Computed values

* tetragonal LuInN2 [P4/mmm]: PET-OMAD-S (machine-learned potential) bulk modulus 133 GPa
* Ge2SSe [R-3m]: LDA bulk modulus 73 GPa